Simulation summary

We ran HSE06 on tetragonal ZrPd5Ga (space group P4/mmm) and found that its volume is 16.1 Å³ per atom.

When orthorhombic Mn5Si (space group Cmmm) (at 8 GPa) is calculated with PBEsol, the lowest optical phonon at the zone centre (negative if imaginary) is 142.9 cm⁻¹.